Calculated properties

When CeHPo (P-6m2) is calculated with r2SCAN meta-GGA, the unsigned on-site spin magnetic moment (Ce, w/ SOC) is 0.94 μB.
We ran r2SCAN meta-GGA on VNi4Pt (F-43m) and found that its average volume per atom is 11.6 A^3/atom.
When NaNpMoO6 (P-31c) is calculated with r2SCAN meta-GGA, the net magnetic moment μ is 0.22 Bohr magnetons per atom.
We ran HSE06 hybrid DFT on Sb2(HPO3)3 (P-1) and found that its calculated electronic band gap is 5.22 eV.
When CsNaRe2O8 (P-3m1) is calculated with r2SCAN meta-GGA, the conduction-band effective mass is 10.00 m₀.
When Ba12CuAu5 (C2/m) is calculated with r2SCAN+rVV10, the net spin moment with SOC is 0.43 μB per formula unit.
When TlCuPtCl6 (P312) is calculated with HSE06 hybrid DFT, the calculated minimum direct band gap is 1.08 eV, the calculated E_g^SOC is 1.08 eV and the calculated minimum direct band gap with spin-orbit coupling is 1.10 eV.
When K3Pu3SbSe8 (R-3m) is calculated with r2SCAN+rVV10, the average atomic basin volume of potassium from Bader analysis is 22.0 Å3, the average atomic basin volume of plutonium from Bader analysis is 21.2 Å3, the average atomic basin volume of antimony from Bader analysis is 22.1 Å3 and the average atomic basin volume of selenium from Bader analysis is 38.4 Å3.
We ran r2SCAN meta-GGA on ScTiSn (P4/nmm) and found that its average volume per atom is 21.6 A^3/atom.
We ran r2SCAN+rVV10 shifted to the HSE06 gap on C14H17FN2O2S (P21) and found that its refractive index extrapolated to infinite wavelength is 1.73, its ε_∞ is 2.98, its n(589 nm) is 1.76, its static electronic birefringence is 0.151, its birefringence at 589 nm is 0.173 and its V_d is 26.
We ran r2SCAN meta-GGA on Nb2Pd8Pt (C2/m) and found that its average QTAIM charge of Nb is 1.56 e, its average QTAIM charge of Pd is -0.30 e and its average QTAIM charge of Pt is -0.71 e.
We ran r2SCAN meta-GGA on Sr5(AsO4)3Cl apatite and found that its zz component of the As electric-field-gradient tensor in its principal axis system is 1.45 ×10²¹ V/m², its (V_xx − V_yy)/V_zz at the As site is 0.64, its magnitude of the As quadrupole coupling constant is 10.9 MHz, its maximum arsenic nuclear quadrupole resonance (NQR) frequency is 5.82 MHz, its zz component of the Cl electric-field-gradient tensor in its principal axis system is 2.59 ×10²¹ V/m² and its (V_xx − V_yy)/V_zz at the Cl site is 0.00.